Relaxed structures from a DFT study of an adlayer of cod on Rh(100)

They can include metastable forms and reference structures, such as a clean host or a free molecule. Learned potentials proposed many of the starting structures, and made any amorphous part.

A slab (C32H48Rh125), relaxed in rev-vdW-DF2 with the first 75 atoms held:
205
Lattice="13.4753 0 0 0 13.4753 0 0 0 27.5" pbc="T T F"
Rh 0 0 6
Rh 2.695 0 6
Rh 5.39 0 6
Rh 8.085 0 6
Rh 10.78 0 6
Rh 0 2.695 6
Rh 2.695 2.695 6
Rh 5.39 2.695 6
Rh 8.085 2.695 6
Rh 10.78 2.695 6
Rh 0 5.39 6
Rh 2.695 5.39 6
Rh 5.39 5.39 6
Rh 8.085 5.39 6
Rh 10.78 5.39 6
Rh 0 8.085 6
Rh 2.695 8.085 6
Rh 5.39 8.085 6
Rh 8.085 8.085 6
Rh 10.78 8.085 6
Rh 0 10.78 6
Rh 2.695 10.78 6
Rh 5.39 10.78 6
Rh 8.085 10.78 6
Rh 10.78 10.78 6
Rh 1.348 1.348 7.906
Rh 4.043 1.348 7.906
Rh 6.738 1.348 7.906
Rh 9.433 1.348 7.906
Rh 12.128 1.348 7.906
Rh 1.348 4.043 7.906
Rh 4.043 4.043 7.906
Rh 6.738 4.043 7.906
Rh 9.433 4.043 7.906
Rh 12.128 4.043 7.906
Rh 1.348 6.738 7.906
Rh 4.043 6.738 7.906
Rh 6.738 6.738 7.906
Rh 9.433 6.738 7.906
Rh 12.128 6.738 7.906
Rh 1.348 9.433 7.906
Rh 4.043 9.433 7.906
Rh 6.738 9.433 7.906
Rh 9.433 9.433 7.906
Rh 12.128 9.433 7.906
Rh 1.348 12.128 7.906
Rh 4.043 12.128 7.906
Rh 6.738 12.128 7.906
Rh 9.433 12.128 7.906
Rh 12.128 12.128 7.906
Rh 0 0 9.811
Rh 2.695 0 9.811
Rh 5.39 0 9.811
Rh 8.085 0 9.811
Rh 10.78 0 9.811
Rh 0 2.695 9.811
Rh 2.695 2.695 9.811
Rh 5.39 2.695 9.811
Rh 8.085 2.695 9.811
Rh 10.78 2.695 9.811
Rh 0 5.39 9.811
Rh 2.695 5.39 9.811
Rh 5.39 5.39 9.811
Rh 8.085 5.39 9.811
Rh 10.78 5.39 9.811
Rh 0 8.085 9.811
Rh 2.695 8.085 9.811
Rh 5.39 8.085 9.811
Rh 8.085 8.085 9.811
Rh 10.78 8.085 9.811
Rh 0 10.78 9.811
Rh 2.695 10.78 9.811
Rh 5.39 10.78 9.811
Rh 8.085 10.78 9.811
Rh 10.78 10.78 9.811
Rh 1.348 1.346 11.73
Rh 12.121 1.331 11.742
Rh 4.044 1.358 11.715
Rh 6.745 1.365 11.722
Rh 9.441 1.354 11.729
Rh 1.34 4.04 11.731
Rh 6.758 4.045 11.75
Rh 12.111 4.032 11.738
Rh 4.043 4.053 11.731
Rh 9.408 4.058 11.745
Rh 1.358 6.71 11.725
Rh 4.036 6.728 11.715
Rh 6.724 6.745 11.739
Rh 9.416 6.725 11.72
Rh 12.125 6.74 11.716
Rh 1.335 9.419 11.746
Rh 4.057 9.445 11.738
Rh 6.737 9.437 11.718
Rh 9.441 9.437 11.722
Rh 1.374 12.103 11.739
Rh 4.059 12.126 11.717
Rh 9.431 12.132 11.715
Rh 12.14 12.124 11.715
Rh 12.146 9.431 11.751
Rh 6.703 12.099 11.765
Rh 2.711 0.021 13.527
Rh 8.094 0.032 13.48
Rh 5.383 2.69 13.533
Rh 13.461 2.68 13.542
Rh 5.372 5.397 13.523
Rh 10.773 5.421 13.522
Rh 2.689 8.059 13.503
Rh 8.109 8.08 13.523
Rh 10.775 8.081 13.538
Rh 8.117 10.74 13.526
Rh 5.381 -0.001 13.599
Rh 2.698 2.669 13.555
Rh 10.81 2.699 13.566
Rh 13.45 5.387 13.606
Rh 0.022 8.02 13.63
Rh 5.418 8.069 13.586
Rh 2.688 10.807 13.578
Rh 10.794 10.794 13.569
Rh 13.471 10.804 13.634
Rh 0.001 13.441 13.593
Rh 10.776 13.419 13.647
Rh 8.062 2.717 13.722
Rh 2.668 5.402 13.747
Rh 8.097 5.408 13.786
Rh 5.469 10.814 13.929
H 3.039 9.937 15.238
H 7.592 12.084 15.191
H 4.645 8.37 15.317
H 10.18 1.928 15.407
C 9.441 2.764 15.537
H 2.114 8.252 15.508
C 5.08 9.421 15.498
C 4.034 10.435 15.505
C 6.579 11.736 15.544
H 0.766 3.039 15.583
H 3.262 3.417 15.575
H 5.604 3.74 15.643
C 2.527 4.256 15.635
H 10.936 4.27 15.606
H 6.267 6.177 15.637
H 9.453 10.866 15.587
C 10.491 11.268 15.599
C 0.171 12.925 15.64
C 5.707 12.931 15.632
C 7.006 5.359 15.719
H 12.07 5.93 15.671
C 13.173 5.861 15.661
C 0.227 7.227 15.662
H 1.194 11.079 15.709
C 0.155 11.456 15.687
C 10.49 12.738 15.685
H 9.446 13.103 15.728
H 1.215 13.309 15.666
H 8.057 1.166 15.818
C 8.128 2.265 15.802
C 3.131 5.533 15.834
H 4.226 5.515 15.835
H 6.244 0.392 15.864
C 8.339 5.829 15.883
H 8.444 6.925 15.889
H 12.918 7.969 15.91
H 3.654 13.465 15.957
H 12.784 1.342 16.08
H 11.256 9.36 16.102
H 6.958 8.717 16.203
C 1.237 3.792 16.267
C 10.111 3.915 16.261
C 1.564 7.622 16.263
C 6.375 4.132 16.35
C 4.425 12.835 16.447
C 12.773 0.328 16.518
C 6.17 9.407 16.548
C 11.328 10.388 16.504
C 0.157 4.799 16.662
C 12.809 10.733 16.747
C 3.86 11.418 16.653
C 7.197 2.922 16.801
C 9.361 5.15 16.771
C 2.596 6.607 16.769
C 6.764 10.808 16.759
C 11.311 13.405 16.785
H 12.748 4.193 16.915
H 2.782 11.514 16.863
H 10.139 5.895 17.01
H 13.322 9.787 16.978
H 7.842 10.715 16.967
H 10.783 0.847 17.096
H 6.459 2.165 17.12
H 10.632 3.46 17.131
H 3.464 7.216 17.08
H 1.376 8.34 17.086
H 1.505 3.2 17.168
H 5.796 4.487 17.228
H 4.586 13.298 17.442
H 13.278 0.429 17.504
H 5.78 8.994 17.5
H 10.826 10.345 17.496
H 0.437 5.306 17.602
H 4.298 10.971 17.561
H 6.328 11.291 17.648
H 7.776 3.165 17.71
H 8.871 4.921 17.734
H 2.237 6.124 17.693
H 12.889 11.335 17.672
H 11.27 12.741 17.668

A slab (C40H60Rh125), relaxed in rev-vdW-DF2 with the first 75 atoms held:
225
Lattice="13.4753 0 0 0 13.4753 0 0 0 27.5" pbc="T T F"
Rh 0 0 6
Rh 2.695 0 6
Rh 5.39 0 6
Rh 8.085 0 6
Rh 10.78 0 6
Rh 0 2.695 6
Rh 2.695 2.695 6
Rh 5.39 2.695 6
Rh 8.085 2.695 6
Rh 10.78 2.695 6
Rh 0 5.39 6
Rh 2.695 5.39 6
Rh 5.39 5.39 6
Rh 8.085 5.39 6
Rh 10.78 5.39 6
Rh 0 8.085 6
Rh 2.695 8.085 6
Rh 5.39 8.085 6
Rh 8.085 8.085 6
Rh 10.78 8.085 6
Rh 0 10.78 6
Rh 2.695 10.78 6
Rh 5.39 10.78 6
Rh 8.085 10.78 6
Rh 10.78 10.78 6
Rh 1.348 1.348 7.906
Rh 4.043 1.348 7.906
Rh 6.738 1.348 7.906
Rh 9.433 1.348 7.906
Rh 12.128 1.348 7.906
Rh 1.348 4.043 7.906
Rh 4.043 4.043 7.906
Rh 6.738 4.043 7.906
Rh 9.433 4.043 7.906
Rh 12.128 4.043 7.906
Rh 1.348 6.738 7.906
Rh 4.043 6.738 7.906
Rh 6.738 6.738 7.906
Rh 9.433 6.738 7.906
Rh 12.128 6.738 7.906
Rh 1.348 9.433 7.906
Rh 4.043 9.433 7.906
Rh 6.738 9.433 7.906
Rh 9.433 9.433 7.906
Rh 12.128 9.433 7.906
Rh 1.348 12.128 7.906
Rh 4.043 12.128 7.906
Rh 6.738 12.128 7.906
Rh 9.433 12.128 7.906
Rh 12.128 12.128 7.906
Rh 0 0 9.811
Rh 2.695 0 9.811
Rh 5.39 0 9.811
Rh 8.085 0 9.811
Rh 10.78 0 9.811
Rh 0 2.695 9.811
Rh 2.695 2.695 9.811
Rh 5.39 2.695 9.811
Rh 8.085 2.695 9.811
Rh 10.78 2.695 9.811
Rh 0 5.39 9.811
Rh 2.695 5.39 9.811
Rh 5.39 5.39 9.811
Rh 8.085 5.39 9.811
Rh 10.78 5.39 9.811
Rh 0 8.085 9.811
Rh 2.695 8.085 9.811
Rh 5.39 8.085 9.811
Rh 8.085 8.085 9.811
Rh 10.78 8.085 9.811
Rh 0 10.78 9.811
Rh 2.695 10.78 9.811
Rh 5.39 10.78 9.811
Rh 8.085 10.78 9.811
Rh 10.78 10.78 9.811
Rh 4.041 1.346 11.728
Rh 6.723 1.337 11.737
Rh 9.432 1.347 11.719
Rh 12.127 1.35 11.735
Rh 6.73 4.041 11.742
Rh 9.431 4.049 11.727
Rh 12.122 4.047 11.733
Rh 1.339 4.053 11.724
Rh 4.041 6.732 11.719
Rh 6.742 6.729 11.725
Rh 9.431 6.738 11.717
Rh 12.12 6.749 11.729
Rh 1.345 6.753 11.721
Rh 4.048 9.432 11.721
Rh 6.742 9.426 11.726
Rh 9.436 9.426 11.728
Rh 1.349 12.14 11.735
Rh 4.03 12.139 11.748
Rh 6.744 12.111 11.719
Rh 9.438 12.128 11.72
Rh 12.127 12.129 11.739
Rh 1.373 1.329 11.765
Rh 4.032 4.031 11.752
Rh 12.134 9.442 11.75
Rh 1.355 9.457 11.752
Rh 10.785 0.008 13.544
Rh 13.43 2.725 13.512
Rh 2.692 5.398 13.537
Rh 8.093 5.395 13.547
Rh 10.775 5.402 13.546
Rh 2.691 8.097 13.535
Rh 8.085 8.074 13.546
Rh 5.424 10.742 13.513
Rh 8.088 13.468 13.53
Rh 0.034 0.02 13.612
Rh 5.441 0.012 13.583
Rh 2.71 2.734 13.592
Rh 5.398 2.702 13.554
Rh 8.104 2.674 13.591
Rh 10.734 2.706 13.634
Rh 0.018 5.434 13.601
Rh 5.394 5.419 13.627
Rh 5.37 8.049 13.596
Rh 10.765 8.084 13.55
Rh 13.462 8.066 13.627
Rh 2.675 10.755 13.616
Rh 8.112 10.771 13.617
Rh 10.745 10.804 13.611
Rh 13.467 10.795 13.558
Rh 2.723 0.054 13.898
H 1.656 2.405 15.174
H 3.522 11.025 15.276
H 5.157 12.55 15.25
C 4.143 13.065 15.447
C 2.001 1.334 15.459
C 3.066 12.077 15.474
C 0.753 0.533 15.568
C 8.619 2.439 15.628
C 0.292 6.004 15.63
C 5.034 7.492 15.618
C 10.122 11.083 15.631
C 10.054 2.783 15.67
C 5.371 6.055 15.667
C 13.391 7.432 15.667
C 8.676 10.78 15.667
H 13.329 1.149 15.752
H 8.45 1.361 15.819
H 1.378 5.87 15.804
H 3.946 7.659 15.759
H 10.316 12.163 15.796
H 10.191 3.849 15.92
H 3.442 5.075 15.924
H 12.325 7.552 15.925
H 7.732 12.725 15.945
H 6.419 5.909 15.973
H 1.812 8.433 16.033
H 8.502 9.731 15.959
H 11.035 0.879 16.058
H 6.613 3.103 16.062
H 13.205 3.979 16.111
H 5.663 9.499 16.111
H 12.096 10.367 16.137
H 13.45 12.096 16.115
H 5.056 1.361 16.187
H 7.849 4.359 16.26
H 11.885 5.153 16.279
C 7.64 3.286 16.426
H 4.827 4.113 16.442
C 12.967 5.004 16.449
C 4.425 5.139 16.439
H 6.918 8.267 16.353
H 10.814 9.162 16.353
H 0.384 9.389 16.434
H 6.74 11.346 16.434
C 7.773 11.733 16.444
C 4.255 0.671 16.501
C 10.956 1.889 16.513
H 11.973 2.311 16.521
C 0.8 8.37 16.481
C 5.837 8.467 16.467
C 11.056 10.233 16.48
C 0.752 12.79 16.485
C 2.084 12.024 16.637
C 2.937 1.441 16.675
H 1.848 10.966 16.829
H 3.16 2.505 16.851
H 4.583 0.226 17.463
H 2.611 12.381 17.539
H 0.409 13.099 17.494
H 2.396 1.09 17.569
H 3.526 6.517 17.838
C 7.689 2.976 17.947
C 4.168 5.624 17.893
C 8.244 11.956 17.908
H 9.151 12.578 17.878
H 9.569 1.068 17.957
C 10.458 1.716 17.975
C 13.27 5.103 17.97
H 1.642 7.062 17.984
C 0.958 7.924 17.964
H 4.348 8.444 18.045
C 5.449 8.397 17.97
C 10.98 10.613 17.985
H 7.654 1.88 18.079
H 0.891 5.115 18.105
H 11.043 11.713 18.068
H 6.771 3.375 18.406
H 3.591 4.846 18.423
H 7.47 12.539 18.436
H 11.236 1.176 18.543
H 12.906 4.181 18.451
H 1.454 8.738 18.52
H 5.835 9.302 18.464
H 11.876 10.213 18.486
C 10.113 3.01 18.648
C 8.892 3.564 18.628
C 5.418 5.962 18.648
C 12.635 6.298 18.621
C 13.144 7.539 18.627
C 8.542 10.682 18.641
C 5.982 7.178 18.67
C 9.746 10.092 18.665
H 10.923 3.549 19.149
H 8.751 4.543 19.099
H 11.657 6.134 19.086
H 12.57 8.334 19.111
H 7.708 10.188 19.149
H 5.916 5.148 19.183
H 6.928 7.304 19.208
H 9.846 9.13 19.18

A slab (C40H60Rh125), relaxed in rev-vdW-DF2 with the first 75 atoms held:
225
Lattice="13.4753 0 0 0 13.4753 0 0 0 27.5" pbc="T T F"
Rh 0 0 6
Rh 2.695 0 6
Rh 5.39 0 6
Rh 8.085 0 6
Rh 10.78 0 6
Rh 0 2.695 6
Rh 2.695 2.695 6
Rh 5.39 2.695 6
Rh 8.085 2.695 6
Rh 10.78 2.695 6
Rh 0 5.39 6
Rh 2.695 5.39 6
Rh 5.39 5.39 6
Rh 8.085 5.39 6
Rh 10.78 5.39 6
Rh 0 8.085 6
Rh 2.695 8.085 6
Rh 5.39 8.085 6
Rh 8.085 8.085 6
Rh 10.78 8.085 6
Rh 0 10.78 6
Rh 2.695 10.78 6
Rh 5.39 10.78 6
Rh 8.085 10.78 6
Rh 10.78 10.78 6
Rh 1.348 1.348 7.906
Rh 4.043 1.348 7.906
Rh 6.738 1.348 7.906
Rh 9.433 1.348 7.906
Rh 12.128 1.348 7.906
Rh 1.348 4.043 7.906
Rh 4.043 4.043 7.906
Rh 6.738 4.043 7.906
Rh 9.433 4.043 7.906
Rh 12.128 4.043 7.906
Rh 1.348 6.738 7.906
Rh 4.043 6.738 7.906
Rh 6.738 6.738 7.906
Rh 9.433 6.738 7.906
Rh 12.128 6.738 7.906
Rh 1.348 9.433 7.906
Rh 4.043 9.433 7.906
Rh 6.738 9.433 7.906
Rh 9.433 9.433 7.906
Rh 12.128 9.433 7.906
Rh 1.348 12.128 7.906
Rh 4.043 12.128 7.906
Rh 6.738 12.128 7.906
Rh 9.433 12.128 7.906
Rh 12.128 12.128 7.906
Rh 0 0 9.811
Rh 2.695 0 9.811
Rh 5.39 0 9.811
Rh 8.085 0 9.811
Rh 10.78 0 9.811
Rh 0 2.695 9.811
Rh 2.695 2.695 9.811
Rh 5.39 2.695 9.811
Rh 8.085 2.695 9.811
Rh 10.78 2.695 9.811
Rh 0 5.39 9.811
Rh 2.695 5.39 9.811
Rh 5.39 5.39 9.811
Rh 8.085 5.39 9.811
Rh 10.78 5.39 9.811
Rh 0 8.085 9.811
Rh 2.695 8.085 9.811
Rh 5.39 8.085 9.811
Rh 8.085 8.085 9.811
Rh 10.78 8.085 9.811
Rh 0 10.78 9.811
Rh 2.695 10.78 9.811
Rh 5.39 10.78 9.811
Rh 8.085 10.78 9.811
Rh 10.78 10.78 9.811
Rh 4.035 1.345 11.735
Rh 6.724 1.339 11.737
Rh 9.425 1.351 11.714
Rh 12.121 1.365 11.72
Rh 1.34 4.046 11.726
Rh 4.027 4.022 11.744
Rh 6.73 4.034 11.742
Rh 9.428 4.05 11.728
Rh 12.123 4.053 11.727
Rh 1.348 6.744 11.716
Rh 4.042 6.731 11.716
Rh 6.743 6.729 11.725
Rh 9.433 6.738 11.718
Rh 12.122 6.747 11.726
Rh 4.05 9.43 11.725
Rh 6.743 9.423 11.727
Rh 9.438 9.426 11.728
Rh 12.136 9.441 11.742
Rh 1.363 9.453 11.744
Rh 1.355 12.131 11.735
Rh 6.744 12.11 11.72
Rh 9.441 12.124 11.715
Rh 12.141 12.136 11.737
Rh 1.371 1.328 11.774
Rh 4.018 12.147 11.774
Rh 10.774 0.007 13.524
Rh 13.433 2.743 13.514
Rh 2.68 5.4 13.535
Rh 8.087 5.385 13.539
Rh 2.709 8.076 13.535
Rh 10.779 8.091 13.539
Rh 5.432 10.733 13.514
Rh 8.091 13.468 13.524
Rh 5.441 0.013 13.584
Rh 2.71 2.734 13.613
Rh 5.395 2.698 13.553
Rh 8.104 2.671 13.619
Rh 10.737 2.698 13.617
Rh 5.368 5.407 13.6
Rh 10.766 5.403 13.557
Rh 13.464 5.431 13.619
Rh 5.401 8.044 13.618
Rh 0.023 8.068 13.602
Rh 8.099 8.072 13.557
Rh 2.68 10.741 13.614
Rh 8.128 10.777 13.617
Rh 10.761 10.804 13.62
Rh 13.47 10.777 13.553
Rh 13.424 13.462 13.584
Rh 2.695 0.001 14.01
H 0.107 0.914 15.237
H 5.283 12.562 15.238
H 1.726 2.479 15.312
H 3.663 10.997 15.311
C 1.13 0.42 15.468
C 4.259 13.057 15.467
C 2.162 1.447 15.552
C 5.368 5.946 15.641
C 0.021 7.529 15.643
C 3.228 12.029 15.552
C 8.671 2.393 15.653
C 10.12 2.687 15.658
C 13.402 6.057 15.651
C 5.455 7.418 15.65
C 8.742 10.789 15.658
C 10.192 11.081 15.653
H 8.461 1.321 15.834
H 11.247 5.742 15.78
H 7.608 7.743 15.789
H 10.403 12.152 15.834
H 11.084 0.751 15.948
H 10.288 3.735 15.941
H 6.337 5.478 15.886
H 12.53 8.002 15.884
H 8.571 9.741 15.943
H 7.782 12.727 15.942
H 0.858 5.578 15.998
H 4.519 7.891 15.993
H 4.117 4.26 16.145
H 1.285 9.206 16.148
H 5.199 1.358 16.154
H 6.718 3.148 16.216
H 3.285 5.822 16.223
H 2.101 7.636 16.238
H 12.143 10.323 16.218
H 0.191 12.118 16.153
H 8.031 4.337 16.336
H 10.828 9.135 16.336
C 11.044 1.75 16.43
H 12.075 2.146 16.394
H 12.245 4.397 16.402
C 4.244 5.314 16.444
C 12.178 5.494 16.354
C 6.674 7.988 16.358
H 6.601 9.085 16.404
H 6.788 11.335 16.393
C 7.819 11.729 16.428
C 4.406 0.677 16.509
C 7.775 3.275 16.513
C 1.146 8.154 16.45
C 11.085 10.197 16.514
C 0.983 12.799 16.508
C 3.115 1.48 16.739
C 2.274 11.995 16.738
H 3.374 2.525 16.961
H 2.014 10.95 16.957
H 4.772 0.241 17.461
H 0.618 13.234 17.461
H 2.579 1.105 17.628
H 2.81 12.368 17.629
H 7.097 6.336 17.708
H 11.755 7.149 17.7
C 12.007 6.08 17.783
C 6.838 7.405 17.789
H 9.686 0.954 17.91
C 10.608 1.553 17.907
C 8.258 11.929 17.903
H 9.184 12.524 17.902
C 7.903 2.96 18.032
C 4.523 5.348 17.976
C 0.856 8.126 17.98
C 10.958 10.512 18.033
H 5.483 4.829 18.146
H 13.373 8.651 18.142
H 7.805 1.868 18.167
H 11.061 11.603 18.167
H 11.153 5.58 18.265
H 7.688 7.909 18.276
H 11.382 0.961 18.425
H 7.488 12.527 18.421
H 3.747 4.74 18.47
H 1.631 8.733 18.479
C 10.361 2.847 18.619
H 7.042 3.414 18.55
C 13.262 5.896 18.58
C 4.56 6.711 18.619
C 0.808 6.766 18.627
C 5.578 7.584 18.578
H 11.817 10.055 18.552
C 8.5 10.637 18.62
C 9.173 3.468 18.656
C 9.685 10.011 18.658
H 11.226 3.333 19.086
H 13.38 4.935 19.095
H 5.453 8.545 19.09
H 7.634 10.156 19.088
H 9.108 4.444 19.151
H 1.695 6.466 19.192
H 3.668 7.007 19.177
H 9.746 9.036 19.156

A slab (C40H60Rh125), relaxed in rev-vdW-DF2 with the first 75 atoms held:
225
Lattice="13.4753 0 0 0 13.4753 0 0 0 27.5" pbc="T T F"
Rh 0 0 6
Rh 2.695 0 6
Rh 5.39 0 6
Rh 8.085 0 6
Rh 10.78 0 6
Rh 0 2.695 6
Rh 2.695 2.695 6
Rh 5.39 2.695 6
Rh 8.085 2.695 6
Rh 10.78 2.695 6
Rh 0 5.39 6
Rh 2.695 5.39 6
Rh 5.39 5.39 6
Rh 8.085 5.39 6
Rh 10.78 5.39 6
Rh 0 8.085 6
Rh 2.695 8.085 6
Rh 5.39 8.085 6
Rh 8.085 8.085 6
Rh 10.78 8.085 6
Rh 0 10.78 6
Rh 2.695 10.78 6
Rh 5.39 10.78 6
Rh 8.085 10.78 6
Rh 10.78 10.78 6
Rh 1.348 1.348 7.906
Rh 4.043 1.348 7.906
Rh 6.738 1.348 7.906
Rh 9.433 1.348 7.906
Rh 12.128 1.348 7.906
Rh 1.348 4.043 7.906
Rh 4.043 4.043 7.906
Rh 6.738 4.043 7.906
Rh 9.433 4.043 7.906
Rh 12.128 4.043 7.906
Rh 1.348 6.738 7.906
Rh 4.043 6.738 7.906
Rh 6.738 6.738 7.906
Rh 9.433 6.738 7.906
Rh 12.128 6.738 7.906
Rh 1.348 9.433 7.906
Rh 4.043 9.433 7.906
Rh 6.738 9.433 7.906
Rh 9.433 9.433 7.906
Rh 12.128 9.433 7.906
Rh 1.348 12.128 7.906
Rh 4.043 12.128 7.906
Rh 6.738 12.128 7.906
Rh 9.433 12.128 7.906
Rh 12.128 12.128 7.906
Rh 0 0 9.811
Rh 2.695 0 9.811
Rh 5.39 0 9.811
Rh 8.085 0 9.811
Rh 10.78 0 9.811
Rh 0 2.695 9.811
Rh 2.695 2.695 9.811
Rh 5.39 2.695 9.811
Rh 8.085 2.695 9.811
Rh 10.78 2.695 9.811
Rh 0 5.39 9.811
Rh 2.695 5.39 9.811
Rh 5.39 5.39 9.811
Rh 8.085 5.39 9.811
Rh 10.78 5.39 9.811
Rh 0 8.085 9.811
Rh 2.695 8.085 9.811
Rh 5.39 8.085 9.811
Rh 8.085 8.085 9.811
Rh 10.78 8.085 9.811
Rh 0 10.78 9.811
Rh 2.695 10.78 9.811
Rh 5.39 10.78 9.811
Rh 8.085 10.78 9.811
Rh 10.78 10.78 9.811
Rh 4.039 1.347 11.733
Rh 6.726 1.34 11.736
Rh 9.427 1.351 11.715
Rh 12.121 1.363 11.719
Rh 1.341 4.045 11.723
Rh 4.035 4.028 11.748
Rh 6.734 4.038 11.743
Rh 9.429 4.05 11.727
Rh 12.122 4.05 11.726
Rh 1.346 6.747 11.718
Rh 4.044 6.728 11.718
Rh 6.744 6.728 11.726
Rh 9.432 6.738 11.718
Rh 12.121 6.748 11.727
Rh 1.354 9.448 11.749
Rh 4.048 9.43 11.723
Rh 6.742 9.425 11.725
Rh 9.436 9.426 11.727
Rh 12.131 9.438 11.745
Rh 1.349 12.129 11.733
Rh 6.743 12.113 11.718
Rh 9.438 12.125 11.716
Rh 12.138 12.135 11.737
Rh 1.374 1.325 11.772
Rh 4.014 12.15 11.772
Rh 10.774 0.008 13.528
Rh 13.436 2.736 13.509
Rh 2.695 5.392 13.534
Rh 8.096 5.394 13.549
Rh 10.778 5.401 13.545
Rh 2.693 8.084 13.534
Rh 8.085 8.074 13.546
Rh 10.767 8.083 13.549
Rh 5.428 10.739 13.508
Rh 8.09 13.468 13.526
Rh 5.44 0.017 13.585
Rh 2.714 2.73 13.608
Rh 5.398 2.7 13.553
Rh 8.115 2.675 13.606
Rh 10.747 2.704 13.622
Rh 0.02 5.431 13.601
Rh 5.4 5.414 13.623
Rh 5.37 8.045 13.601
Rh 13.463 8.062 13.625
Rh 2.674 10.745 13.61
Rh 8.114 10.77 13.617
Rh 10.746 10.802 13.612
Rh 13.466 10.775 13.554
Rh 13.423 13.459 13.585
Rh 2.693 0.001 14.007
H 0.104 0.916 15.239
H 5.278 12.559 15.236
H 1.73 2.478 15.302
H 3.658 10.995 15.298
C 1.129 0.421 15.467
C 2.162 1.446 15.547
C 3.221 12.026 15.543
C 4.254 13.052 15.466
C 8.706 2.426 15.633
C 0.309 6.007 15.629
C 5.037 7.468 15.62
C 10.126 11.078 15.633
C 10.153 2.723 15.668
C 5.394 6.035 15.665
C 13.41 7.435 15.666
C 8.686 10.749 15.667
H 8.504 1.352 15.813
H 1.396 5.87 15.796
H 3.946 7.617 15.758
H 10.297 12.161 15.798
H 10.329 3.775 15.948
H 3.483 5.018 15.917
H 12.347 7.557 15.931
H 8.53 9.693 15.946
H 11.083 0.777 15.983
H 6.445 5.9 15.966
H 1.834 8.44 16.015
H 7.727 12.679 15.978
H 6.731 3.156 16.115
H 13.209 3.985 16.126
H 5.632 9.481 16.128
H 12.118 10.425 16.144
H 5.206 1.339 16.17
H 0.174 12.136 16.17
H 8.016 4.365 16.306
H 11.904 5.173 16.302
H 10.878 9.172 16.336
H 4.89 4.084 16.431
C 4.463 5.101 16.433
H 6.905 8.269 16.37
H 0.409 9.398 16.418
H 6.737 11.283 16.423
C 4.401 0.667 16.513
C 11.046 1.776 16.466
H 12.081 2.158 16.46
C 7.771 3.297 16.459
C 12.986 5.014 16.46
C 0.824 8.379 16.47
C 5.821 8.45 16.479
C 11.081 10.249 16.478
C 7.766 11.678 16.455
C 0.982 12.804 16.512
C 3.116 1.485 16.732
C 2.265 11.981 16.727
H 3.385 2.531 16.937
H 1.993 10.934 16.922
H 4.751 0.224 17.468
H 0.637 13.247 17.468
H 2.577 1.125 17.627
H 2.804 12.332 17.625
H 3.534 6.451 17.838
H 9.648 0.967 17.902
C 10.562 1.58 17.93
C 4.194 5.571 17.89
C 8.213 11.871 17.931
H 9.1 12.521 17.933
C 7.837 2.957 17.974
C 13.308 5.121 17.977
H 1.679 7.083 17.976
C 0.992 7.942 17.954
H 4.322 8.39 18.048
C 5.425 8.366 17.979
C 10.982 10.604 17.988
H 7.753 1.861 18.086
H 0.931 5.137 18.098
H 11.008 11.704 18.087
H 3.631 4.779 18.414
H 11.325 0.995 18.473
H 6.948 3.39 18.459
H 12.953 4.201 18.467
H 1.489 8.761 18.503
H 5.788 9.277 18.48
H 11.887 10.226 18.489
H 7.416 12.416 18.466
C 10.272 2.866 18.643
C 9.076 3.473 18.649
C 5.436 5.928 18.648
C 12.676 6.317 18.629
C 13.183 7.558 18.627
C 9.761 10.031 18.649
C 8.541 10.587 18.633
C 5.978 7.155 18.675
H 11.701 6.151 19.101
H 12.611 8.354 19.112
H 9.887 9.059 19.139
H 7.719 10.056 19.123
H 11.108 3.356 19.153
H 8.985 4.442 19.151
H 5.949 5.12 19.178
H 6.923 7.295 19.213
